First-principles data

[PBEsol + Landauer transport] O at the Σ9 (221)[1-10] symmetric tilt grain boundary in bcc Mo, interstitial, 1.12 solute atoms per nm² (remark: the same calculation in r2SCAN missed its lab check on pure metals' clean boundaries; may not be converged): segregation-induced change in GB specific resistance = 0.002 fΩ m², area-specific resistance = 0.849 fΩ m², mean electron reflection probability = 51.2 %, Landauer conductance divided by cross-sectional area = 0.6038 ×10¹⁵ S/m²
[r2SCAN meta-GGA] In-Ga-Zn oxide (amorphous, 10:1:1 metal atomic ratio), In atom (bonded to 6 O; 3.92 Å from the defect) at interstitial H (charge -1; as H on metal; nearest metals In at 1.8 Å, In at 2.1 Å, Ga at 2.9 Å, In at 3.6 Å and In at 3.7 Å) (remark: such values missed their lab check, which had only other elements; a learned potential made the glass; usually not the lowest form at this charge): ¹¹⁵In nuclear quadrupole coupling constant (C_Q) = 175 MHz, η (EFG) = 0.56
[rev-vdW-DF2] SiH3CH2CHCH2 adsorbed on Ni-terminated δ-Ni2Si(100) (axes b < a < c) (remark: this method missed its lab check): E_ad (negative = bound) = -2.78 eV, formation energy E_f with respect to gaseous CH4, SiH4 and H2 = 0.26 eV
[LAK on r2SCAN geometries] a-InZnO (In:Zn = 1:3), O atom (bonded to 1 In and 3 Zn; 3.89 Å from the defect) at an O vacancy holding one H (charge +1; as H on metal; the missing O was bonded to 1 In and 3 Zn; nearest metals Zn at 1.7 Å, In at 2.1 Å, Zn at 2.2 Å, Zn at 2.5 Å and Zn at 3.1 Å) (remark: such values missed their lab check; a learned potential made the glass): C_Q(¹⁷O) = 2.46 MHz